{"formula": "an O vacancy with added 2 F near the interface of HfSiO4 on Si(001)", "case": "0.4 Å into the amorphous HfSiO4 from interface 1, the upper (001) face of Si against HfSiO4", "xc": "HSE06", "remark": "one site in one model; not checked against measurements", "passivation reaction energy referenced to molecular F2 (EF at Si mid-gap, negative = exothermic) [eV]": -8.55, "passivation reaction energy (negative if exothermic) from 2 HF, releasing H2 (Fermi level at mid-gap of Si) [eV]": -2.74}
{"formula": "N substituting for O, with F added, near the a-HfO2/a-In2O3 interface", "case": "in the amorphous In2O3, 2.3 Å away from interface 1", "xc": "HISS", "remark": "one site in one model; includes a wider rearrangement of the stack; an unsure charge correction; its depth differs with its charge; not checked against measurements", "E_reaction (passivation, F2 reservoir) at EF = E_midgap of amorphous In2O3, negative for exothermic [eV]": -3.52, "ΔE_pass for HF → passivated defect + 1/2 H2, EF at midgap of a-In2O3 (negative = exothermic) [eV]": -0.47}
{"formula": "W substituting for Ga, with F added, near the a-HfO2/a-InGaZnO4 interface", "case": "in the amorphous InGaZnO4, 2.8 Å away from interface 1", "xc": "HISS", "remark": "one site in one model; a lower state of another sort isn't counted; its depth differs with its charge; not checked against measurements", "E_reaction (passivation, F2 reservoir) at EF = E_midgap of amorphous InGaZnO4, negative for exothermic [eV]": -2.24, "ΔE_pass for HF → passivated defect + 1/2 H2, EF at midgap of a-InGaZnO4 (negative = exothermic) [eV]": 0.80}